DFT results

molybdenum disilicide (MoSi$_2$) [#139], chlorine interstitial ($\mathrm{Cl_{i}}$), most stable site, Cl next to 2 Mo and 6 Si; r²SCAN; smallest ħω of the three localized Cl modes in a rigid host lattice 30 meV; intermediate ħω of the three localized Cl modes in a rigid host lattice 46 meV; ħω_max of the three Cl modes (fixed host) 63 meV
HfN [Fm-3m], Cl trapped at a vacancy of N, Cl next to 6 Hf and 12 N; r²SCAN; smallest ħω of the three localized Cl modes in a rigid host lattice 43 meV; intermediate ħω of the three localized Cl modes in a rigid host lattice 43 meV; ħω_max of the three Cl modes (fixed host) 43 meV